Formula	Space group	Case	Theory	Remark	Result
unbroken Si-O bond near the SiO₂-on-Si(001) interface	-	0.7 Å into the amorphous SiO2 from interface 1, total charge 0, reaction: among the atoms of Si-O + HF, a step that breaks F-H and forms Si-F and O-H	RPBE	one path at one site in one model; the reactants have a lower arrangement; not checked against measurements	reaction energy ΔEr (EFS − EIS) 0.41 eV
orthorhombic HfO₂ (hafnium oxide)	Pca2₁	complex of N on the O site and Sc on the Hf site (N_O–Sc_Hf), most stable geometry for each charge state	DD-r2SCAN	not checked against measurements	relaxation volume for q = +1, EF at the VBM 4.4 Å^3; V_rel (q = +1, EF = CBM) 6.2 Å^3
substitutional N on an O site near the amorphous HfO₂/amorphous InGaZn₄O₇ interface	-	distance to interface 2 = 0.7 Å, in a-HfO₂, Hf coordination number 3	HSE	one site in one model	spin-only total magnetic moment of the supercell, charge state +1 0.00 μ_B; nearest-neighbour distance of the N atom (N–O), q = +1 1.457 angstrom; IAO charge of the N atom, charge state +1 -0.57 e
Li atom dissolved interstitially in amorphous TeO₂	-	Fermi energy at midgap	r2SCAN+rVV10 on r2SCAN geometries	not checked against measurements; a learned potential made the glass	energetically favored charge state 1 e
fluorinated monoclinic ZrO2(-111), with 18.0 F per nm²	-	reaction Zr(CH3)* + F* + CH4(g) → Zr(CH3)2* + HF(g) at a top Zr atom (originally bonded to 6 F; already out on the surface, 6.4 Å from its lattice site), in a rebuilt form of the surface, 1.33 nm² cell	RPBE//r2SCAN+rVV10	not checked against measurements; includes a rearrangement of the surface; the surface has many rebuilt forms, and lower ones may exist; the surface is metastable, as it has a lower form	reaction energy of ligand uptake 1.70 eV
Mo	Im-3m	solute Ge on the (110) surface, unreconstructed, with the step along [1-11], on the vicinal (5 4 -1) surface with terraces 11.5 Å wide, one Ge per 8.1 Å of step, with Ge in place of a step-edge Mo atom	GGA-PBEsol	converged only to about 0.04 eV	WF shift vs. the pristine surface -0.01 eV
wet-etch step in which HF in water breaks the Al-P bond of the AlP cluster model AlCl₂(H₂O)-PH₂	-	3 extra explicit H2O, [etchant] = 1 M, incoming ligand coordinates to the metal first	r2SCAN-D4/SMD//B3LYP-D4	this method missed its lab check; the metal has fewer neighbors than in many solids, so may react far more easily than its film; the metal may hold too few waters; ωB97M-V's barriers on metals are below measured ones	Gibbs free energy barrier at 25 °C (largest rise from the reactants or any preceding minimum) 57.1 kJ mol⁻¹; log10 of the Eyring rate constant per bond (s⁻¹) at 25 °C and 1 M etchant 2.8
BCl₃ on the hydrogen-terminated diamond (111) surface (one H per top-layer C atom)	-	1.14 intact molecules per nm²	HSE06-D3//r2SCAN+rVV10	not checked against measurements	Ead (negative values indicate attraction to the surface) -0.37 eV
zinc-blende AlAs	-	complex of a vacant As site and H at an interstitial site (Va_As–Hᵢ), charge -2, atom: Al with 1 H at 1.84 Å, 2 Al at 2.66 to 2.67 Å and 3 As at 2.67 to 2.92 Å, part of the defect	r²SCAN	-	ground-state Bader charge of Al 1.52 e; change in Al Bader charge relative to the perfect crystal -0.47 e
one Sc atom on free-standing pristine monolayer 1T-HfS2	-	where it lands, in a periodic sheet of 48 atoms	HSE06+rVV10 on r2SCAN+rVV10 geometries	the spin state depends on the k-mesh	HOMO level, with the atom-side vacuum level as zero -4.62 eV; lowest unoccupied level relative to vacuum on the atom side -4.08 eV
tetragonal RuO₂ (ruthenium oxide)	P4₂/mnm	rutile type, tensile loading in the [110] direction, transverse and shear stresses relaxed	r²SCAN	this method missed its lab check; run without spin, though a magnetic state lies lower at the highest stress; in r2SCAN an instability sets in before the peak	ideal strength normalized by Young's modulus 0.061
amorphous In-Zn-O with In:Zn = 1:2	-	O atom (bonded to 4 Zn; 3.14 Å from the defect) at an O vacancy holding two H (charge +2; as one H on metal and a hydroxyl; the missing O was bonded to 1 In and 3 Zn; nearest metals Zn at 1.7 Å, In at 1.9 Å, Zn at 2.2 Å, Zn at 2.7 Å and In at 3.3 Å)	HSE06 on r2SCAN geometries	such values missed their lab check; a learned potential made the glass; the sign means little, as η is near 1	¹⁷O C_Q 2.47 MHz
tetragonal TiTaN₂ (titanium tantalum nitride)	I4₁/amd	Oᵢ diffusion, via kick-out of N by O, along the slowest diffusion direction, in the (001) plane	r2SCAN+rVV10 + harmonic transition-state theory on rescaled r2SCAN geometries and vibrations	not checked against measurements; the real crystal is probably full of vacancies, unlike this ideal one; one saddle of the network is mostly a move of host atoms, with an assumed prefactor; most of the impurity would be trapped at vacancies, so a measured diffusivity would be lower	log₁₀ D (D in m²/s) at 100 °C -21.7; log₁₀ D (D in m²/s) at 400 °C -15.2; log₁₀ D (D in m²/s) at 800 °C -12.2; diffusion activation energy Q (from the slope of the Arrhenius plot at 400 °C) 1.08 eV; log10 of the diffusion pre-exponential factor D0 (m²/s) at 400 °C -7.1
HfO₂/SiO₂ bilayer on (001)-oriented Si₀.₇₅Ge₀.₂₅ epitaxially strained to the Si lattice	-	Hf atom (bonded to 5 O at 1.89 to 2.19 Å; 2.8 Å into the amorphous HfO2 from the SiO2/HfO2 interface nearest the channel's lower face) in a stack	HSE	one small model of the interface; the alloy is an ordered stand-in	ground-state intrinsic atomic orbital (IAO) charge on the hafnium atom 1.59 e
otherwise hydrogen-covered germanium (001)-(2×1) surface	-	reaction BCl2* + H* → BCl* + HCl(g) (elimination from an adsorbed fragment; the group's Cl leaves with the other site's H, and its B atom bonds to that site) at neighbouring atoms of two dimers in one row (Ge-BCl2 and Ge-H), 2.56 nm² supercell	rev-vdW-DF2//r2SCAN+rVV10	not checked against measurements	E_rxn to fully separated products 1.99 eV; pre-desorption reaction energy (to adsorbed products) 1.79 eV; desorption energy of the gaseous product 0.20 eV
Ir(acac)(cod) + SiHCl₃ → Ir(SiCl₃)(cod) + Hacac (gas phase)	-	Hacac: acetylacetone (enol), acac: acetylacetonate, cod: 1,5-cyclooctadiene	transition-state theory with Eckart tunneling on PBE0-D3(BJ)//ωB97X-D3(BJ)	not checked against measurements	log10 of the high-pressure-limit rate constant (cm³ molecule⁻¹ s⁻¹) at 100 °C -19.1; log10 of the high-pressure-limit rate constant (cm³ molecule⁻¹ s⁻¹) at 200 °C -18.0; log10 of the high-pressure-limit rate constant (cm³ molecule⁻¹ s⁻¹) at 300 °C -17.7; log10 of the high-pressure-limit rate constant (cm³ molecule⁻¹ s⁻¹) at 400 °C -17.4